{"formula": "sapphire (Al2O3)", "case": "As on the Al site (As_Al), charge -2, atom: As with 3 O at 2.00 Å, part of the defect", "xc": "HSE06 ΔSCF on r2SCAN geometries", "remark": "such values missed their lab check", "As 3d XPS chemical shift vs. As on the Al site (q = +2) [eV]": -6.22}
{"formula": "the gas-phase dissociative ionization e⁻ + SiMe(OEt)2 → SiMe(OEt) + OEt⁺ (rearranged) + 2 e⁻", "xc": "r2SCAN-D4//ωB97X-D3(BJ)", "remark": "not checked against measurements", "thermochemical threshold at 0 K [eV]": 9.82}
{"formula": "Hf0.5Zr0.5O2 (polar orthorhombic Pca2₁) doped with Sb on 6.25% of the cation sublattice and charge-balanced by vacancies on 1.56% of O sites", "case": "zero external stress, one Hf15Zr15Sb2O63 SQS supercell, one domain, index 1 for the long axis and 3 for the polar axis, pointing along P relative to fluorite", "xc": "DFT-PBEsol", "remark": "not checked against measurements", "elastic tensor component C11 [GPa]": 348, "elastic tensor component C22 [GPa]": 351, "elastic tensor component C33 [GPa]": 347, "elastic tensor component C23 [GPa]": 117, "elastic tensor component C13 [GPa]": 109, "elastic tensor component C12 [GPa]": 139}
{"formula": "gas-phase dissociative electron attachment e⁻ + ZrF(NMe2)2 → ZrF(NMe2) + NMe2⁻", "xc": "B2GP-PLYP-D3(BJ)//ωB97X-D3(BJ)", "remark": "not checked against measurements; a ground state's spin is unsure", "thermochemical threshold at 0 K [eV]": 3.71}
{"formula": "reaction of adsorbed TiCl4 with adsorbed Al to form adsorbed TiCl3 and adsorbed AlCl on the Al-terminated (110) facet of Al3Ti", "xc": "RPBE//rev-vdW-DF2", "activation energy relative to the separately adsorbed reactants [eV]": 0.82}
{"formula": "amorphous oxide with a metal composition of In:Ga:Zn = 2:1:1", "case": "In atom (bonded to 6 O; 3.91 Å from the defect) at an O vacancy (charge 0; the missing O was bonded to 2 In and 2 Zn; nearest metals Zn at 1.6 Å, In at 1.9 Å, In at 2.2 Å, Zn at 2.4 Å and In at 3.5 Å)", "xc": "HSE06 on r2SCAN geometries", "remark": "such values missed their lab check, which had only other elements; a learned potential made the glass; the sign means little, as η is near 1", "nuclear quadrupole interaction constant C_Q(¹¹⁵In) [MHz]": -240}
{"formula": "pre-reaction complex of the gas-phase protolysis SiH3N(CH3)2 + HCOOH → SiH3OCHO + HN(CH3)2", "case": "spin singlet", "xc": "ωB97X-D3(BJ)", "r(Si–N) of the scissile bond [Å]": 1.75, "bond order (Mayer) of the Si–N bond broken on going from reactants to products": 1.00, "r(H–O) of the scissile bond [Å]": 1.01, "bond order (Mayer) of the H–O bond broken on going from reactants to products": 0.88, "r_Si–O (bond formed during the reaction) [Å]": 3.65, "Mayer bond order for the silicon–oxygen bond established in the course of the reaction": 0.00}
{"formula": "gas-phase dissociative electron attachment e⁻ + MoCl3(NMe2) → MoCl2(NMe2)⁻ + Cl", "xc": "B2GP-PLYP-D3(BJ)//ωB97X-D3(BJ)", "remark": "not checked against measurements", "thermochemical threshold at 0 K [eV]": 2.31}